Calculations on Y6Sn2SbTe3 (space group C2/m, no. 12) with r2SCAN+rVV10 yield an ε2^inter(0.5 eV) of 0.89, an ε2^inter(0.75 eV) of 2.7, an ε2^inter(1 eV) of 7.6, an ε2^inter(1.25 eV) of 11, an ε2^inter(1.5 eV) of 12 and an ε2^inter(2 eV) of 11.
Calculations on CaMgGa (space group Pmmn, no. 59) with r2SCAN meta-GGA yield an ε2^inter(0.5 eV) of 39, an ε2^inter(0.75 eV) of 18, an ε2^inter(1 eV) of 17, an ε2^inter(1.25 eV) of 29, an ε2^inter(1.5 eV) of 28 and an ε2^inter(2 eV) of 26.
Calculations on Sc4BiAsTe2 (space group P2/m, no. 10) with r2SCAN meta-GGA yield an ε2^inter(0.5 eV) of 7.0, an ε2^inter(0.75 eV) of 7.1, an ε2^inter(1 eV) of 10, an ε2^inter(1.25 eV) of 9.2, an ε2^inter(1.5 eV) of 9.8 and an ε2^inter(2 eV) of 9.1.
Calculations on ZrVRu (space group Imma, no. 74) with r2SCAN meta-GGA yield an ε2^inter(0.5 eV) of 45, an ε2^inter(0.75 eV) of 50, an ε2^inter(1 eV) of 41, an ε2^inter(1.25 eV) of 45, an ε2^inter(1.5 eV) of 45 and an ε2^inter(2 eV) of 36.
With r2SCAN meta-GGA, we obtain for Mg4RhGa (space group I4/mcm, no. 140) an ε2^inter(0.5 eV) of 40, an ε2^inter(0.75 eV) of 42, an ε2^inter(1 eV) of 34, an ε2^inter(1.25 eV) of 33, an ε2^inter(1.5 eV) of 23 and an ε2^inter(2 eV) of 16.
With r2SCAN meta-GGA, we obtain for SrRh2Sn (space group P63/mmc) an ε2^inter(3 eV) of 10 and an ε2^inter(5 eV) of 2.9.
Calculations on RhPtP (space group F-43m) with r2SCAN meta-GGA yield an ε2^inter(0.5 eV) of 12, an ε2^inter(0.75 eV) of 21, an ε2^inter(1 eV) of 28, an ε2^inter(1.25 eV) of 26, an ε2^inter(1.5 eV) of 24 and an ε2^inter(2 eV) of 19.
With r2SCAN meta-GGA, we obtain for Pt2SnSi (space group Pmmn, no. 59) an ε2^inter(3 eV) of 8.6 and an ε2^inter(5 eV) of 9.0.
Calculations on La5Sn3Cl (space group P6_3/mcm, no. 193) with r2SCAN meta-GGA yield an ε2^inter(3 eV) of 10 and an ε2^inter(5 eV) of 9.3.
With r2SCAN meta-GGA, we obtain for Y2ScIn3 (space group P4/mmm, no. 123) an ε2^inter(3 eV) of 12 and an ε2^inter(5 eV) of 7.2.
With r2SCAN meta-GGA, we obtain for La3Pd2Cu4 (space group C2/m, no. 12) an ε2^inter(3 eV) of 12 and an ε2^inter(5 eV) of 5.8.
With r2SCAN meta-GGA, we obtain for La2PdCu3Sn4 (space group P-4m2) an ε2^inter(3 eV) of 11 and an ε2^inter(5 eV) of 8.0.
Calculations on Nb5Ge2Sb (space group I4/mcm, no. 140) with r2SCAN meta-GGA yield an ε2^inter(0.5 eV) of 93, an ε2^inter(0.75 eV) of 40, an ε2^inter(1 eV) of 30, an ε2^inter(1.25 eV) of 26, an ε2^inter(1.5 eV) of 21 and an ε2^inter(2 eV) of 18.
Calculations on LiCaSi2 (space group Pnma, no. 62) with r2SCAN meta-GGA yield an ε2^inter(0.5 eV) of 22, an ε2^inter(0.75 eV) of 16, an ε2^inter(1 eV) of 10, an ε2^inter(1.25 eV) of 6.9, an ε2^inter(1.5 eV) of 8.6 and an ε2^inter(2 eV) of 7.2.
Calculations on Cu11Zn (space group P2/m) with r2SCAN meta-GGA yield an ε2^inter(3 eV) of 6.5 and an ε2^inter(5 eV) of 7.2.
Calculations on Ti4Ta2WMo2 (space group P-1) with r2SCAN meta-GGA yield an ε2^inter(0.5 eV) of 96, an ε2^inter(0.75 eV) of 76, an ε2^inter(1 eV) of 57, an ε2^inter(1.25 eV) of 41, an ε2^inter(1.5 eV) of 29 and an ε2^inter(2 eV) of 19.